First-principles data

We ran harmonic transition-state theory on optB88-vdW//rev-vdW-DF2 on SiHCH3* → CH3* + SiH* on the Si-terminated (10-11) surface of hexagonal MoSi2 (remark: the same calculation in rev-vdW-DF2 missed its lab check on barriers) and found that its log10 k_fwd (s⁻¹) at 200 °C is 1.2, its log10 k_fwd (s⁻¹) at 300 °C is 3.2, its log10 k_fwd (s⁻¹) at 400 °C is 4.6 and its 300 °C reverse rate constant per site at unit coverages, log10(k/s⁻¹) is 1.5.

When the etch step *Al + *F → AlF(g) (the Al is an adatom, and takes F from the terrace) on Al(111) with 0.9 F per nm² on its terrace (1.10 nm² cell) is calculated with RPBE//r2SCAN+rVV10 (remark: not checked against measurements), the E_rxn to the isolated products is 0.43 eV, the ΔE to the adsorbed final state, prior to desorption is -0.12 eV, the E_des(product) is 0.55 eV, the ΔEr to the lowest-energy adsorbed product found is -0.60 eV and the ΔE_des of the volatile product from its most stable adsorbed configuration located is 1.03 eV.

We ran harmonic transition-state theory on RPBE//rev-vdW-DF2 on the conversion of the SiClOC(CH3)(CHC(CH3)(O)) adsorbate to acetylacetonate and SiCl adspecies at the Ru/Si-terminated (110) surface of the CsCl-type phase of RuSi (acac: acetylacetonate) (remark: no saddle was found on the path) and found that its log10 k_fwd (s⁻¹) at 200 °C is 6.2, its log10 k_fwd (s⁻¹) at 300 °C is 7.6, its log10 k_fwd (s⁻¹) at 400 °C is 8.6 and its 300 °C reverse rate constant per site at unit coverages, log10(k/s⁻¹) is 8.9.

When the gas-phase dissociative ionization e⁻ + CoCl2(OH2) → CoCl2 + H2O⁺ + 2 e⁻ is calculated with ωB97M-V//ωB97X-D3(BJ) (remark: not checked against measurements), the thermochemical threshold at 0 K is 13.17 eV.

We ran r2SCAN ΔSCF on an In atom (with a share of the trapped electrons; neighbours O at 2.09, 2.18, 2.32, 2.57 and 2.61 Å; nearest metal Zn at 2.78 Å; 1.91 Å from the defect) at an O vacancy (charge 0; the missing O was bonded to 1 In and 2 Zn; nearest metals Zn at 1.6 Å, Zn at 1.7 Å, In at 1.9 Å, Zn at 3.0 Å and Zn at 3.0 Å) in amorphous mixed oxide of indium, gallium and zinc in the atomic proportions 1:3:6 (remark: not checked against measurements; a learned potential made the glass) and found that its XPS chemical shift ΔEb of the In 3d level relative to its mean in the defect-free film is -0.11 eV.

We ran r2SCAN-D4/SMD//B3LYP-D4 with no outer waters and a literature proton hydration energy on the dissociation of [Sn(OH)(H2O)5]³⁺ into [Sn(OH)2(H2O)4]²⁺ and H⁺ in water (remark: the same calculation in ωB97M-V/SMD missed its lab check; the method's mean absolute error on like measurements is 4.0 log units) and found that its ionisation constant pKa at 25 °C is -13.7.

When an In vacancy near the interface of a-Al2O3 on In2O3(001) in the bixbyite (Ia-3) structure (3.7 Å into the bixbyite In2O3 from interface 1) is calculated with r2SCAN (remark: one site in one model; shallow levels aren't counted), the stable defect charge at EF = 0, with EF measured from the VBM of bixbyite In2O3 is 0.00 e and the stable charge state with the Fermi level at the conduction band minimum of bixbyite In2O3 is -3 e.

When wz-AlN containing Mg and Zr at overall cation-site fractions of 25% and 25%, with the dopants filling consecutive (0001) cation layers in turn (stress-free, Al24Mg12Zr12N48 cell) is calculated with r2SCAN (remark: the same calculation in r2SCAN+rVV10 missed its lab check), the ε∞,⊥ is 5.30 and the electronic dielectric constant along [0001] is 5.25.

We ran LAK on r2SCAN geometries on an O atom (bonded to 3 In and 1 Zn at 1.93 to 2.18 Å) in amorphous-phase InGaZnO4 (defect-free, quenched sample 8) (remark: such values missed their lab check; a learned potential made the glass) and found that its ¹⁷O quadrupole coupling C_Q (eQV_zz/h) is 1.39 MHz.

We ran ωB97M-V//PBE0-D3(BJ) on the gas-phase reaction NiCl2(NHMe2) → NiCl2 + HNMe2 (remark: this method missed its lab check; unsure, as CCSD(T) disagrees) and found that its bond dissociation enthalpy (BDE) at 298 K is 137.8 kJ mol⁻¹, its Gibbs free energy of reaction at 298 K and 1 bar is 96 kJ mol⁻¹, its Gibbs free energy of reaction at 500 K and 1 bar is 66 kJ mol⁻¹ and its Gibbs free energy of reaction at 700 K and 1 bar is 37 kJ mol⁻¹.

We ran rev-vdW-DF2 on the reaction CH2NH2* → CHNH2* + H* on Si-terminated MnP-type RhSi(011) (axes b < a < c) (remark: not checked against measurements) and found that its reaction energy with each species adsorbed separately is 0.43 eV.

When a Si atom (bonded to 2 O at 1.63 to 1.64 Å, 1 Ge at 2.32 Å and 1 Si at 2.34 Å; 0.8 Å into the Si0.25Ge0.75 from the interface) in a stack of SiO2/relaxed Si0.25Ge0.75(001) is calculated with HSE06 (remark: one small model of the interface; the alloy is an ordered stand-in), the Si IAO charge (ground state) is 1.06 e.

We ran r2SCAN-D4//ωB97X-D3(BJ) on the gas-phase dissociative electron attachment e⁻ + ZnEt(CF3) → Zn(CF3)⁻ + C2H5 (remark: not checked against measurements) and found that its thermochemical threshold at 0 K is 1.03 eV.

When aqueous [Sn(C2H6O7P2)(H2O)3] (roughly square pyramidal, singlet, ligand bound by 2 phosphoryl O, protonated at alcohol O and phosphoryl O ×2; ligand, in any protonation state: 1-hydroxyethane-1,1-diphosphonate) is calculated with ωB97M-V/SMD//B3LYP-D4 with no outer waters, the IAO charge on Sn is 1.15 e, the intrinsic atomic orbital charge on the 1-hydroxyethane-1,1-diphosphonate ligand is -1.35 e, the mean IAO charge of the aqua ligands is 0.07 e and the maximum hydrogen IAO charge is 0.438 e.

When the gas-phase dissociation Htfac → CF3C(OH)CHCO + CH3 (parent molecule: trifluoroacetylacetone (enol)) is calculated with ωB97M-V//ωB97X-D3(BJ) (remark: not checked against measurements), the bond dissociation energy at 0 K is 3.88 eV.

We ran CCSD(T)//ωB97X-D3(BJ) on gaseous BHMe (name: hydrido(methyl)boron) and found that its adiabatic IE is 6.98 eV.